Crystal; System; Theory; Remark; Photon energy at which the O K-edge absorption cross section first reaches 0.25 Mb [eV]; O K-edge XAS centroid (528–548 eV) [eV]; Energy position of peak 1 of 3 in the O K-edge X-ray absorption near-edge structure [eV]; hν at the 2nd of 3 O K-edge absorption maxima [eV]; E_peak (O K-edge absorption, peak 3 of 3) [eV]
underdense amorphous InGaZnO4 of density 5.53 g/cm³; "O atom (neighbours Ga at 1.81 Å (which has 4 O), Zn at 1.92 Å (4 O), In at 2.17 Å (4 O); 3.32 Å from the defect) at an O vacancy (charge 0; the missing O was bonded to 2 In and 1 Ga; nearest metals In at 1.5 Å, Ga at 1.7 Å, In at 2.5 Å, Zn at 3.2 Å and In at 3.5 Å), spectral broadening 1 eV, measured ZnO peak used as the energy calibration standard"; r2SCAN with a full core hole; "such values missed their lab check; a learned potential made the glass"; 532.20; 538.86; 533.5; 538.6; 542.9